| Compound | Space group | Method | Result |
|---|---|---|---|
| tetragonal CdGa4In5 | P4/mmm | DFT-r2SCAN | Bader partial charge averaged over Cd sites 0.00 e; Bader partial charge averaged over In sites 0.09 e; Bader partial charge averaged over Ga sites -0.11 e |
| orthorhombic RuV14W | Cmmm | DFT-r2SCAN | Bader partial charge averaged over V sites 0.20 e; Bader partial charge averaged over W sites -1.16 e; Bader partial charge averaged over Ru sites -1.67 e |